Calculated properties

When Hf incorporated on the Zr sublattice (next to 4 Co and 3 Ni) in Zr4CoNi3 (Pmm2, no. 25) (substituted fraction x = 1/16) is calculated with HSE06 hybrid DFT (remark: doubtful: it includes the strain energy of another functional's geometry), the substitution energy is -0.06 eV.
We ran r2SCAN meta-GGA on W substituting for Cu in L10 AuCu (P4/mmm) (1 in 16) and found that its substitution energy is 2.45 eV.
We ran HSE06 hybrid DFT on B incorporated on the P sublattice (site 1 of 3) in Ta5NbAs3P3 (P3m1, no. 156) (substituted fraction x = 1/9) and found that its substitution energy is 2.74 eV.
When Zr incorporated on the Ti sublattice in B2 BeTi (substituted fraction x = 1/32) is calculated with MACE-MPA-0+D3(BJ) (machine-learned potential), the substitution energy is 0.40 eV.
When In incorporated on the Ga sublattice (site 2 of 3) in Ga6AlSb7 (Imm2, no. 44) (substituted fraction x = 1/12) is calculated with r2SCAN+D3(BJ)-ATM, the substitution energy is 0.10 eV.
When Al substituting for Hg (site 2 of 2) in CdHg4Te5 (Cm) (1 in 12) is calculated with HSE06 hybrid DFT (remark: doubtful), the substitution energy is -0.06 eV.
When Pb incorporated on the In sublattice (6-fold site) in MgSnIn4S8 (R3m, no. 160) (substituted fraction x = 1/8) is calculated with N12 (remark: doubtful: it includes the strain energy of another functional's geometry), the substitution energy is 0.43 eV.
When Co substituting for Si in Fe2Al3Si (Fd-3m) (1 in 4) is calculated with AM05 (remark: doubtful: it includes the strain energy of another functional's geometry), the substitution energy is 1.95 eV.
We ran HSE06 hybrid DFT on Nb incorporated on the Ti sublattice (next to 8 Ru) in Ti4MoRu3 (P4/mmm, no. 123) (substituted fraction x = 1/16) and found that its substitution energy is 0.77 eV.
When Te incorporated on the As sublattice in Sr2Cr3As2O2 (C2, no. 5) (substituted fraction x = 1/8) is calculated with r2SCAN meta-GGA (remark: doubtful: it includes the strain energy of another functional's geometry), the substitution energy is 0.26 eV.
When In incorporated on the Ga sublattice in Au2GaSn2 (Cmc2_1, no. 36) (substituted fraction x = 1/6) is calculated with r2SCAN+D3(BJ), the substitution energy is 0.06 eV.
We ran DFT (PBEsol) on As incorporated on the Te sublattice (3-fold site) in AgTe3I (Pmna, no. 53) (substituted fraction x = 1/24) and found that its substitution energy is 0.59 eV.
We ran r2SCAN+D3(BJ)-ATM on B incorporated on the Ga sublattice (site 1 of 2) in ordered Ga0.25Al0.75As (Cm, no. 8) (substituted fraction x = 1/4) and found that its substitution energy is 1.86 eV.
When Cu incorporated on the Au sublattice (site 1 of 3) in La2Au4Ga3Si (C222, no. 21) (substituted fraction x = 1/12) is calculated with HSE06 hybrid DFT, the substitution energy is 0.59 eV.
When Ag incorporated on the Cu sublattice in Ca3Ni4Cu4 (I-42m, no. 121) (substituted fraction x = 1/12) is calculated with BLYP (remark: doubtful: it includes the strain energy of another functional's geometry), the substitution energy is 0.11 eV.
We ran HSE06 hybrid DFT on F incorporated on the O sublattice (site 3 of 3) in NaPb2O6I (P2_1/c, no. 14) (substituted fraction x = 1/24) and found that its substitution energy is -0.65 eV.
When S substituting for N (site 1 of 4) in InAl2N2As (Cm) (1 in 12) is calculated with DFT (PBEsol), the substitution energy is -0.12 eV.
We ran rVV10 on Bi incorporated on the Se sublattice (site 7 of 7) in Hf3ZrSSe7 (P3m1, no. 156) (substituted fraction x = 1/21) and found that its substitution energy is 2.77 eV.
We ran AM05 on Ge incorporated on the Mn sublattice in Heusler MnCo2Si (Fm-3m, no. 225) (substituted fraction x = 1/8) (remark: doubtful: it includes the strain energy of another functional's geometry) and found that its substitution energy is 0.44 eV.
We ran DFT (PBEsol) on Cu incorporated on the Au sublattice (6-fold site) in Au7ZnIn2Sb2 (Fmmm, no. 69) (substituted fraction x = 1/14) (remark: doubtful: it relaxed to a cell whose proportions differ from the given one's by over 8%) and found that its substitution energy is 0.53 eV.
When Nb incorporated on the W sublattice in a sheet of ordered W0.5Mo0.5Te2 (substituted fraction x = 1/6) is calculated with DFT (PBEsol) (remark: doubtful), the substitution energy is -1.01 eV.
When Bi substituting for Y in M-YTaO4 (C2/c) (1 in 8) is calculated with SG4, the substitution energy is 6.40 eV.
We ran DFT-LDA on Zn incorporated on the Mg sublattice (site 1 of 2) in Mg3Sc9O2 (P-3m1, no. 164) (substituted fraction x = 1/6) (remark: doubtful: it includes the strain energy of another functional's geometry) and found that its substitution energy is -0.69 eV.
We ran DFT (PBEsol) on Pt substituting for Rh (site 2 of 2) in NbRh (P2/m) (1 in 12) and found that its substitution energy is -0.59 eV.